Calculations on LaCu3Ni4O12 (Im-3) with r²SCAN+U yield a field gradient Vzz (La) of 0.00 ×10²¹ V/m², a field gradient Vzz (Cu) of -12.9 ×10²¹ V/m², a field gradient's asymmetry (Cu) of 0.15, a quadrupole coupling size (Cu) of 68.7 MHz, a highest NQR line (Cu) of 34.5 MHz and a field gradient Vzz (Ni) of -1.33 ×10²¹ V/m².

With r2SCAN, we obtain for monoclinic AcMoN3 (C2/c, No. 15) a field gradient Vzz (Mo) of 5.84 ×10²¹ V/m², a field gradient's asymmetry (Mo) of 0.79, a quadrupole coupling size (Mo) of 3.10 MHz and a highest NQR line (Mo) of 0.850 MHz.